First-principles data

Task: estimate the r2SCAN result for Y2MnZnC (space group P4/mmm, #123).
Answer: bulk modulus 88 GPa